Sr10In2N3 (space group C2/m); r²SCAN+rVV10; 5s-projected electron count per In site in the occupied bands 1.6; In 5s-band center vs. EF (occupied states) -4.88 eV; 5p-projected electron count per In site in the occupied bands 3.7; In 5p-band center vs. EF (occupied states) -0.71 eV; 2p-projected electron count per N site in the occupied bands 4.8; N 2p-band center vs. EF (occupied states) -2.01 eV
MnCu4Sn (space group F-43m); r2SCAN meta-GGA; 5p-projected electron count per Sn site in the occupied bands 3.5; Sn 5p-band center vs. EF (occupied states) -3.82 eV